First-principles data

| formula | symmetry | case | method | γ_surf [J/m²] |
|---|---|---|---|---|
| Ir2InP2 | I4/mmm | (001) surface | r2SCAN+rVV10 | 0.32 |
| GeIrLaSbZn | P4/nmm | (001) surface | r2SCAN | 0.74 |